First-principles data

At the r2SCAN+rVV10 level, the reaction GaCl3 → GaCl2* + Cl* on amorphous Al2O3 with 7.2 OH per nm² (1.11 nm² cell) (remark: one patch of a glass that a learned potential made; other bonds change too; the slab has a lower form) shows a transition-state Bader charge of the reacting Al atom of 2.58 e, a transition-state Bader charge of the reacting O atom of -1.58 e, a transition-state Bader charge of the reacting Ga atom of 1.78 e and a transition-state Bader charge of the reacting Cl atom of -0.83 e.